DFT results

crystal, system, method, remark, adsorption energy (negative if bound) [eV]
"AlMe2Cl adsorbed on bare Ge(100), with buckled dimers (p(2×2))", "coverage 0.78 per nm², intact", HSE06-D3//r²SCAN+rVV10, "the same calculation in r2SCAN+rVV10 missed its lab check; counts from the monomer, though the vapour can be largely dimers; at best metastable, as a reacted form is lower in r2SCAN+rVV10", -1.65
H2O on the fully Si–OH terminated Si(111) surface, "coverage 0.87 per nm², intact", rev-vdW-DF2//r²SCAN+rVV10, not checked against measurements; an idealized termination, -0.79